First-principles data

Calculations on Bi2WO7 (Pc) with r²SCAN+rVV10 yield a net moment of 0.00 μB/atom.

With r²SCAN+rVV10, we obtain for Zn3TeSe2 (Imm2) a net moment of 0.00 μB/atom.

With r²SCAN+rVV10, we obtain for PtSb4Zr2 (#6) a net moment of 0.00 μB/atom.

Calculations on Zn2BeO3 (P21) with r2SCAN yield a net moment of 0.00 μB/atom.

Calculations on CoPtGa2O6 (P-1) with r²SCAN+U yield a net moment of 0.00 μB/atom.

With r2SCAN, we obtain for Fe3SiSn (#25) (remark: the magnetic order is undecided) a net moment of 1.52 μB/atom.

With r²SCAN+rVV10, we obtain for nickelous oxide (#194) a net moment of 0.00 μB/atom.

Calculations on Ag3Ga2Li7Sn4 (#215) with r²SCAN+rVV10 yield a net moment of 0.00 μB/atom.

Calculations on MnNb3S6 (#156) with r²SCAN+rVV10 yield a net moment of 0.08 μB/atom.

With r2SCAN, we obtain for AlTa3N6 (P21/c) a net moment of 0.00 μB/atom.

With r²SCAN+rVV10, we obtain for CrMoO5 (P-1) a net moment of 0.00 μB/atom.

Calculations on Ni3Sc3Y2 (#12) with r2SCAN (remark: the magnetic order is undecided) yield a net moment of 0.10 μB/atom.

Calculations on Ni2C (Pbcn) with r2SCAN yield a net moment of 0.00 μB/atom.

With r2SCAN, we obtain for Ni4Pt3 (#166) a net moment of 0.59 μB/atom.

With r2SCAN, we obtain for Ca2ZnIrO6 (P21/c) a net moment of 0.00 μB/atom.

Calculations on potassium cyanide (#12) with r2SCAN yield a net moment of 0.00 μB/atom.

Calculations on ScSiO2N (Pna21) with r2SCAN yield a net moment of 0.00 μB/atom.

Calculations on Ag2Cs2F12Si (#12) with r2SCAN yield a net moment of 0.00 μB/atom.

With r2SCAN, we obtain for BiCrTi5V (#25) a net moment of 0.00 μB/atom.

Calculations on CoNa2O3 (#36) with r2SCAN yield a net moment of 0.00 μB/atom.

Calculations on GeInO (#11) with r2SCAN yield a net moment of 0.00 μB/atom.

Calculations on Ge9La15O (#186) with r2SCAN (remark: the magnetic order is undecided) yield a net moment of 0.11 μB/atom.

With r²SCAN+rVV10, we obtain for O5SeZr3 (#166) a net moment of 0.00 μB/atom.

With r2SCAN, we obtain for H4Hf3O4 (#13) a net moment of 0.00 μB/atom.

Calculations on Co3GaGe2 (#191) with r2SCAN yield a net moment of 0.00 μB/atom.

With r²SCAN+rVV10, we obtain for BePtSe3 (#62) a net moment of 0.00 μB/atom.

Calculations on Ta4N (P21/c) with r2SCAN yield a net moment of 0.00 μB/atom.

Calculations on MoO6YZn2 (#1) with r2SCAN (remark: the magnetic order is undecided) yield a net moment of 0.00 μB/atom.

Calculations on Te5Ti4 (#12) with r²SCAN+rVV10 (remark: the magnetic order is undecided) yield a net moment of 0.00 μB/atom.

With r²SCAN+U+rVV10, we obtain for Cl8Fe2Na (#12) a net moment of 0.00 μB/atom.

Calculations on BMoO3 (#167) with r²SCAN+U yield a net moment of 0.00 μB/atom.

With r²SCAN+rVV10, we obtain for Cu3Ga2P4 (#160) a net moment of 0.00 μB/atom.